VFe2S4 [Pm] / GGA-PBEsol / ΔH_f -0.71 eV per atom
Cd8S3Se3Te2 [Pm, No. 6], neutral antisite selenium on the sulfur sublattice (Se_S) (site 2 of 2), 32-atom host supercell / r2SCANh / calculated largest gap near E_F 1.386 eV / calculated HOMO-LUMO energy gap ΔE_HL 1.386 eV
IrBa2O6 [P63mc, No. 186], neutral vacant iridium site (Va_Ir), 54-atom simulation cell, with respect to the elemental phases / BLYP (remark: doubtful: it includes the strain energy of another functional's geometry) / E_form 10.12 eV
Pt4Rh5Ir [P4/mmm, No. 123] / SevenNet-l3i5 (machine-learned potential) / VRH shear modulus G 78.68 GPa / Hill-averaged Young's modulus 214.5 GPa / C11 391.7 GPa / C12 160.9 GPa / C13 226.3 GPa / C33 335.6 GPa